According to r2SCAN, Zr2O2Te (P-3m1, No. 164) has a calculated VBM–CBM gap of 0.00 eV.
According to HSE06, WNb2O8 (Pmn21, No. 31) has a calculated VBM–CBM gap of 3.41 eV.
According to r²SCAN+U, CoGeO3 (C2/c) has a magnetic moment per atom of 0.00 μB per atom.
At the r²SCAN+D4 level, a (151) slab of bismuth monoselenide (Cmcm, No. 63) shows a specific surface energy of 0.14 J/m2.
At the r2SCAN level, Ti18S19 (Cm, No. 8) shows an atomic volume of 15.1 Å³ per atom.
According to r2SCAN, a (111) slab of IrOsNbMg (F-43m, No. 216) has a specific surface energy of 3.07 J/m2.
At the r²SCAN+U level, nickel metavanadate (P2/m, No. 10) shows a formation energy from the elements of -2.09 eV atom⁻¹.
According to B3LYP, GaBi5Si6O21 (C2, No. 5) has a mass density of 6.05 g cm⁻³ and a decomposition energy ΔEd (compound minus competing phases) of 74 meV per atom.